Crystal & Space group & Case & Functional & Remark & Result \\
\hline
BaSrCeBiO$_{6}$ & P$\bar{1}$ & (1 $\bar{1}$ 2) face & r²SCAN+rVV10 & perhaps lowered by a distortion & surface energy 0.76 J/m² \\
Mg16NS15 & Fmm2 & - & r²SCANh & - & energy of formation -1.55 eV per atom \\
Bi$_{3}$InTe$_{4}$ & Pm & - & r²SCAN+rVV10 & - & volume 33.9 Å³ per atom \\
Hf$_{4}$MoN$_{4}$ & I4/m & - & r²SCAN+rVV10 & - & net moment 0.00 μB per atom \\
PbV$_{4}$O$_{9}$ & P4/n & - & r²SCAN+U & - & bulk modulus 50 GPa \\
Ca$_{5}$Au$_{3}$ & I4/mcm & (0 0 1) face & r²SCAN & - & work function 3.07 eV \\
LaZn$_{2}$PN$_{4}$ & I$\bar{4}$2m & - & HSE06 with spin-orbit coupling where it matters, at 300 K & - & density-of-states mass of the electrons in HSE06 0.33 mₑ \\
ZrVSi & I4/mmm & - & r²SCAN & - & mean surface energy of the equilibrium shape 2.16 J/m²; flatness of the equilibrium shape 1.123; elongation of the equilibrium shape 1; sphericity of the equilibrium shape 0.93; formation energy of a 5 nm particle -0.509 eV per atom \\